Calculated properties

crystal, symmetry, case, functional, remark, result
tetragonal NbIr2Cu intermetallic, P4/mmm, -, HISS, without LO-TO splitting, top optical phonon 219 cm⁻¹
Ga2Ge2TeS, P2/m, -, TASK, -, mean electron mass 0.13 electron masses
trigonal strontium niobium tin oxide Sr3NbSn2O9, P-3m1, -, r2SCAN, without LO-TO splitting, top optical phonon 783 cm⁻¹
hexagonal titanium telluride Ti2Te, P63/mmc, -, HISS, without LO-TO splitting, top optical phonon 347 cm⁻¹
monoclinic ordered Rb2PdAs1.5P0.5, Pm, -, MACE-MPA-0 (machine-learned potential), -, energy of formation -0.52 eV per atom
Mg2GaPN4, Pmn21, +1.6% biaxial strain in the (001) plane, r2SCAN, -, lattice constant a 6.242 Å; lattice constant b 5.723 Å; lattice constant c 5.028 Å; density 3.797 g/cm³; mean distance to the nearest neighbour 1.787 Å; shortest distance from N to its first shell of neighbours 1.643 Å
Ti4ZnSiC2, P-6m2, -, r2SCAN, -, resistivity from phonons at 300 K (in the basal plane) 19.36 μΩ cm; resistivity from phonons at 300 K (along c) 137.7 μΩ cm; electron-phonon coupling constant λ 0.322; electrons' mean free path at 300 K 7.161 nm
rhombohedral thallium strontium lead bromide Tl2SrPbBr6, R3, -, HSE06, -, calculated band gap 4.33 eV
MoIr, P4/mmm, -, r²SCAN+rVV10, -, energy of formation -0.31 eV per atom
CsMg4PAs2, P4/mmm, at 4.5 GPa, LDA, -, lowest optical phonon at the zone centre (negative if imaginary) 72.96 cm⁻¹
L10 NbIr, -, +1.6% biaxial strain parallel to (110), HSE06, without LO-TO splitting, top optical phonon 201 cm⁻¹
hexagonal InZrAg intermetallic, P63/mmc, at the lattice parameters of MgZrAg, TM, -, density of states within about 0.2 eV of the Fermi level 0.703 states/eV per atom